Simulation summary

| crystal | case | functional | remark | result |
|---|---|---|---|---|
| initially bare a-HfO2 with 15.1 HCl adsorbed per nm² | 1.20 nm² cell | r2SCAN+rVV10 | a rebuilt layer, which a real surface needn't reach; one patch of a glass that a learned potential made | mean Bader charge (added Cl bonded to 1 Hf) -0.65 e; mean Cl-Hf bond length (added Cl bonded to 1 Hf) 2.425 Å |
| F-containing a-Al2O3 with 7.2 HF/nm² adsorbed (rearranged structure) | 1.11 nm² cell | r2SCAN+rVV10 | a rebuilt layer, which a real surface needn't reach; one patch of a glass that a learned potential made | mean Bader charge (added H bonded to 1 O) 0.65 e; mean H-O bond length (added H bonded to 1 O) 0.982 Å |
| W(110) slab, initially bare, with H surface coverage of 10.6 atoms per square nanometre | 0.85 nm² cell | r2SCAN+rVV10 | - | mean Bader charge (added H bonded to 3 W) -0.48 e; mean H-W bond length (added H bonded to 3 W) 1.995 Å |
| Si(110), with one H on each top Si atom, after adsorbing 1.6 HCl per nm² | 1.25 nm² cell | r2SCAN+rVV10 | a rebuilt layer, which a real surface needn't reach | mean Bader charge (added Cl bonded to 1 Si) -0.78 e; mean Cl-Si bond length (added Cl bonded to 1 Si) 2.058 Å |
| GaN(0001), with OH on three in four of the top Ga atoms and H2O on the rest, after replacing 5.7 OH per nm² by Cl | 1.05 nm² cell | r2SCAN+rVV10 | a rebuilt layer, which a real surface needn't reach; the polar slab has an unscreened field; the starting surface has a lower form | mean Bader charge (added Cl bonded to 1 Ga) -0.61 e; mean Cl-Ga bond length (added Cl bonded to 1 Ga) 2.177 Å |
| Al(100) slab, initially bare, with O surface coverage of 3.1 atoms per square nanometre | 1.27 nm² cell | r2SCAN+rVV10 | a rebuilt layer, which a real surface needn't reach | mean Bader charge (added O bonded to 3 Al) -1.82 e; mean O-Al bond length (added O bonded to 3 Al) 1.844 Å |
| restructured pre-fluorinated rutile TiO2(110) carrying terminal and bridge-bonded F, following adsorption of 0.9 HF molecules per nm² | 1.15 nm² cell | r2SCAN+rVV10 | sensitive to the slab's thickness | mean Bader charge (added F bonded to 1 Ti) -0.57 e; mean F-Ti bond length (added F bonded to 1 Ti) 1.753 Å |
| initially adsorbate-free monoclinic ZrO2(-111) after uptake of 0.8 HCl per nm² | 1.33 nm² cell | r2SCAN+rVV10 | - | mean Bader charge (added H bonded to 1 O) 0.60 e; mean H-O bond length (added H bonded to 1 O) 0.965 Å |
| initially bare Mo(100), after adsorbing 20.2 Cl per nm² | 0.79 nm² cell | r2SCAN+rVV10 | a rebuilt layer, which a real surface needn't reach; r2SCAN+rVV10's magnetism here may be an artefact | mean Bader charge (added Cl bonded to 2 Mo) -0.56 e; mean Cl-Mo bond length (added Cl bonded to 2 Mo) 2.460 Å |